Within r2SCAN+rVV10, CrTiC<sub>2</sub> (R-3m) (remark: the magnetic order is undecided) is found to have a net magnetization of 0.0 μ_B/atom.
stannite HgCu<sub>2</sub>GeTe<sub>4</sub> (compare: mixture) was studied in RPBE against the same mixture relaxed again, where its RPBE energy relative to the mixture of competing phases equals 6 meV/atom.
V<sub>15</sub>PaSr<sub>24</sub>O<sub>64</sub> (R3m) was studied in r2SCAN meta-GGA, where its net magnetization equals 0.0 μ_B/atom.
B1 strontium oxide was studied in py-sc-fermi, on r2SCAN's energies with HSE06's band edges, where its log10 of the free electron concentration in cm⁻³ at 300 K equals 19.5, its E<sub>C</sub> − E<sub>F</sub> at 300 K equals -0.01 eV and its log10 of the dissolved donor concentration in cm⁻³ equals 19.5.
Cd<sub>4</sub>TeS<sub>3</sub> (I-42m) was studied in r2SCAN+rVV10, where its calculated density equals 5.15 g/cm3, its energy relative to competing phases equals 23 meV/atom and its cohesive energy E<sub>c</sub> equals 2.83 eV/atom.
Within band alignment in G0W0 (on r2SCAN's bands), the ZnCd<sub>2</sub>MgTe<sub>4</sub> (110) surface (I-4) is found to have a G₀W₀ ionization energy (IE) of the lowest-energy facet of 6.55 eV and an electron affinity χ at the G_0W_0 level of 4.04 eV.
CuIr<sub>2</sub>La<sub>3</sub> (Pnma) was studied in r2SCAN meta-GGA, where its atomic volume equals 25 Å³/atom.
Within r2SCAN+rVV10, Dy2NiSi2 (C2/m) is found to have a calculated density of 7.88 g/cm3, an energy relative to competing phases of 5 meV/atom and a density of states at the Fermi level of 0.47 per eV per atom.
Within DD-r2SCANH with spin-orbit coupling, Zn<sub>2</sub>Cd<sub>3</sub>TeSe<sub>4</sub> (Imm2) is found to have an E<sub>g</sub>^dir − E<sub>g</sub> (DD-r2SCANH) of 0.00 eV.
Within r2SCAN+rVV10, Ga<sub>7</sub>Sr<sub>2</sub>Ge (P-4m2) is found to have a calculated density of 5.85 g/cm3, an energy relative to competing phases of 24 meV/atom, a cohesive energy E<sub>c</sub> of 3.37 eV/atom and a density of states at the Fermi level of 0.21 per eV per atom.
Within an independent-particle absorption spectrum (r2SCAN+rVV10, shifted to HSE06's gap), HfBaN<sub>2</sub> (P4/nmm) (gap: HSE06, wavelength: 589, thickness: 500) is found to have a calculated energy of the absorption threshold above the fundamental gap of 0.05 eV, a refractive index n (λ = 589 nm) of 2.72 and a birefringence at 589 nm of 0.067.
Ru<sub>3</sub>PbO<sub>8</sub> (Immm) was studied in r2SCAN meta-GGA, where its atomic volume equals 11 Å³/atom.